SnMoS4, tantalum-for-molybdenum substitution in a sheet, 16.7% Ta doping
functional: PBEsol
thickness excluding van der Waals radii: 3.179 Å
avg. dopant–NN distance (6 neighbors): 2.465 Å
change in the in-plane area per atom: 0.734 %

MoSeTe, bromine-for-tellurium substitution (site 1 of 2) in a sheet, 12.5% Br doping
functional: r2SCAN
thickness excluding van der Waals radii: 3.934 Å
avg. dopant–NN distance (3 neighbors): 2.602 Å
change in the in-plane area per atom: 0.033 %

ZrPtS2Se2, chlorine-for-selenium substitution (next to 1 Pt and 2 Zr) in a sheet, 8.33% Cl doping
functional: r2SCAN
thickness excluding van der Waals radii: 3.741 Å
avg. dopant–NN distance (3 neighbors): 2.827 Å
change in the in-plane area per atom: -1.719 %

SnO, Sb substituting for Sn in a sheet, 12.5% Sb
functional: PBEsol
thickness excluding van der Waals radii: 2.435 Å
avg. dopant–NN distance (4 neighbors): 2.100 Å
change in the in-plane area per atom: -0.650 %

GeSnI4, silver-for-tin substitution in a sheet, 16.7% Ag doping
functional: PBE
thickness excluding van der Waals radii: 3.680 Å
avg. dopant–NN distance (6 neighbors): 3.095 Å
change in the in-plane area per atom: -1.994 %

Sr2MgH6, film with its surfaces parallel to the (10-10) planes, film thickness ~9 Å, plane indexed on the ordered lattice, Cl replacing the outermost H atoms
functional: PBEsol
thickness excluding van der Waals radii: 9.391 Å
nearest-neighbour distance from a substitution site to the rest of the slab: 2.581 Å

WSeTe, neutral W vacancy in a sheet, 36-atom cell
functional: PBEsol
thickness excluding van der Waals radii: 3.532 Å
average outward movement of the atoms coordinating the defect site: -0.055 Å
largest host-atom relaxation distance: 0.088 Å

Pt4SeS7, neutral vacancy on the platinum sublattice (next to 6 S) in a sheet, 36 atoms per supercell
functional: PBE
thickness excluding van der Waals radii: 2.707 Å
average outward movement of the atoms coordinating the defect site: 0.269 Å
largest host-atom relaxation distance: 0.277 Å

NbS2, neutral vacancy on the sulfur sublattice in a sheet, 36 atoms per supercell
functional: PBE
thickness excluding van der Waals radii: 3.187 Å
average outward movement of the atoms coordinating the defect site: 0.252 Å
largest host-atom relaxation distance: 0.617 Å

GaTe, neutral tellurium-on-gallium antisite defect (site 2 of 3) in a sheet, 36 atoms per supercell
functional: PBEsol
thickness excluding van der Waals radii: 5.708 Å
average outward movement of the atoms coordinating the defect site: 0.355 Å
largest host-atom relaxation distance: 0.827 Å

GeSSe, neutral vacancy on the sulfur sublattice in a sheet, 36 atoms per supercell
functional: PBE
thickness excluding van der Waals radii: 3.042 Å
average outward movement of the atoms coordinating the defect site: 0.317 Å
largest host-atom relaxation distance: 0.321 Å

NbW2S6, neutral sulfur-on-tungsten antisite defect (site 1 of 2) in a sheet, 27 atoms per supercell
functional: r2SCAN
thickness excluding van der Waals radii: 3.195 Å
average outward movement of the atoms coordinating the defect site: 0.103 Å
largest host-atom relaxation distance: 0.154 Å

FeSe, arsenic-for-selenium substitution in a sheet, 12.5% As doping
functional: PBE
remark: doubtful
thickness excluding van der Waals radii: 2.834 Å
avg. dopant–NN distance (4 neighbors): 2.324 Å
change in the in-plane area per atom: -0.791 %

GeSb2Te4, lead-for-antimony substitution (site 2 of 2) in a sheet, 12.5% Pb doping
functional: r2SCAN
thickness excluding van der Waals radii: 11.20 Å
avg. dopant–NN distance (6 neighbors): 3.183 Å
change in the in-plane area per atom: 0.089 %

Mg4H2O5 [#164], nanosheet, 2-layer stack
functional: PBE+D3(BJ)
thickness excluding van der Waals radii: 23.25 Å
average interlayer distance d: 11.92 Å

Ga2TeSe, neutral selenium-on-tellurium antisite defect in a sheet, 36 atoms per supercell
functional: PBE
thickness excluding van der Waals radii: 4.981 Å
average outward movement of the atoms coordinating the defect site: -0.051 Å
largest host-atom relaxation distance: 0.070 Å